When hexagonal lithium barium phosphate (No. 173) is calculated with HSE06, the calculated band gap is 6.45 eV.
When orthorhombic titanium tantalum silicide Ti2TaSi6 (No. 63) is calculated with r²SCAN, the calculated band gap is 0.00 eV.
When orthorhombic cesium hafnium oxide Cs2HfO3 (No. 63) is calculated with B3LYP, the calculated band gap is 5.55 eV.
We ran r²SCAN on monoclinic lithium palladium platinum oxide Li4PdPt2O8 (No. 12) and found that its calculated band gap is 0.61 eV.
We ran r²SCANh on triclinic lutetium hafnium niobium oxide Lu3Hf4Nb3O20 (No. 2) and found that its calculated band gap is 4.92 eV.
We ran HSE06 on Ag3AsSe3 (R3c) and found that its calculated band gap is 1.38 eV.
We ran DD-r²SCANH with spin-orbit coupling on hexagonal actinium fluoride (No. 194) and found that its calculated band gap is 11.53 eV.
When Al3B2P4O16(PO4) (I-4) is calculated with HSE06, the calculated band gap is 8.11 eV.
We ran r²SCAN on trigonal ordered MnSb0.5As0.5 (No. 164) and found that its calculated band gap is 0.00 eV.
When rhombohedral CoC4N3 (No. 167) is calculated with r²SCAN, the calculated band gap is 1.43 eV.
When monoclinic mercurous chloride (No. 14) is calculated with HSE06, the calculated band gap is 3.41 eV. Experiment gives HgCl (I4/mmm) a band gap of 3.5 eV.
When MgSnAsP (I212121) is calculated with HSE06, the calculated band gap is 1.72 eV.
When TlBiTe2 (R-3m) is calculated with HSE06, the calculated band gap is 0.76 eV.
We ran HSE06 on rhombohedral tungsten trioxide (No. 161) and found that its calculated band gap is 3.64 eV. Experiment gives WO3 (phase not stated) a band gap of 2.8 eV (orthorhombic).
When tetragonal potassium lithium beryllium telluride KLiBeTe2 (No. 119) is calculated with GW (G0W0@r²SCAN), the calculated band gap is 3.70 eV.
We ran r²SCAN+rVV10 on rhombohedral Th2MgC2Cl2 (No. 166) and found that its calculated band gap is 1.33 eV.